Simulation summary

| Crystal | Symmetry | Method | Mean Bader basin volume (Sr) [Å³] | Mean Bader basin volume (Au) [Å³] | Mean Bader basin volume (Np) [Å³] | Mean Bader basin volume (Te) [Å³] |
|---|---|---|---|---|---|---|
| orthorhombic Au1 Np1 Sr1 Te3 | Cmcm | r2SCAN+rVV10 | 20.6 | 26.0 | 22.8 | 39.0 |